Computed values

rhombohedral Er2 Rh3 Si1 (space group R-3m) by r2SCAN => mean on-site interatomic force constant (IFC) for Er 109 N/m, mean on-site interatomic force constant (IFC) for Rh 153 N/m, mean on-site interatomic force constant (IFC) for Si 128 N/m
Na2SiO3 (space group Cmc21) by r2SCAN => mean on-site interatomic force constant (IFC) for Na 65 N/m, mean on-site interatomic force constant (IFC) for Si 743 N/m, mean on-site interatomic force constant (IFC) for O 301 N/m